Computed values

HSE gives CsBa2Br5 (space group Cmcm) a formation energy of -2.29 eV per atom.